First-principles data

Q: What does r2SCAN meta-GGA give for Zr2RhAu (space group Amm2)?
A: The mean Bader basin volume (Zr) is 14.2 Å³, the mean Bader basin volume (Rh) is 23.6 Å³ and the mean Bader basin volume (Au) is 25.2 Å³.